{"formula": "Pt2In3", "sg": "P-3m1", "xc": "phonons alone in PBEsol, at 300 K", "mean free path of electrons at 300 K [nm]": 19.1}
{"formula": "PtSb₂Zr₆", "sg": "#189", "xc": "phonons alone in PBEsol, at 300 K", "mean free path of electrons at 300 K [nm]": 4.4}
{"formula": "BeCu₄Lu", "sg": "#160", "xc": "the Boltzmann equation for a metal (on r²SCAN's electron-phonon coupling, with PBEsol's spin-orbit correction)", "mean free path of electrons at 300 K [nm]": 9.0, "phonon-limited resistivity at 300 K in r2SCAN, with any correction for spin-orbit coupling [μΩ cm]": 14.48, "resistivity at 300 K of a square wire 8 nm wide in r2SCAN, with any correction for spin-orbit coupling [μΩ cm]": 28.4, "Drude lifetime of the electrons at 300 K in r2SCAN, with any correction for spin-orbit coupling [fs]": 13.1, "ratio of the highest to the lowest resistivity by direction in r2SCAN, with any correction for spin-orbit coupling": 1.09, "phonon-limited resistivity at 300 K along the best direction in r2SCAN, with any correction for spin-orbit coupling [μΩ cm]": 13.65}
{"formula": "Ba3Nb2O7", "sg": "I4/mmm", "xc": "phonons alone in r²SCAN, at 300 K", "mean free path of electrons at 300 K [nm]": 12.4, "phonon-limited resistivity at 300 K [μΩ cm]": 20.39}
{"formula": "CuGaSr₂", "sg": "#160", "xc": "phonons alone in PBEsol, at 300 K", "mean free path of electrons at 300 K [nm]": 7.5}
{"formula": "Rh5Sn", "sg": "Cmmm", "xc": "the Boltzmann equation for a metal (on r²SCAN's electron-phonon coupling, with PBEsol's spin-orbit correction)", "mean free path of electrons at 300 K [nm]": 3.1, "phonon-limited resistivity at 300 K [μΩ cm]": 31.45, "resistivity at 300 K of a square wire 8 nm wide in r2SCAN, with any correction for spin-orbit coupling [μΩ cm]": 32.3, "Drude lifetime of the electrons at 300 K in r2SCAN, with any correction for spin-orbit coupling [fs]": 8.9, "ratio of the highest to the lowest resistivity by direction in r2SCAN, with any correction for spin-orbit coupling": 2.31, "phonon-limited resistivity at 300 K along the best direction in r2SCAN, with any correction for spin-orbit coupling [μΩ cm]": 24.59}
{"formula": "C₂Nb₂V", "sg": "#12", "xc": "phonons alone in r²SCAN, at 300 K", "mean free path of electrons at 300 K [nm]": 6.0, "phonon-limited resistivity at 300 K [μΩ cm]": 26.31}
{"formula": "RhSnY", "sg": "#189", "xc": "phonons alone in PBEsol, at 300 K", "mean free path of electrons at 300 K [nm]": 4.8}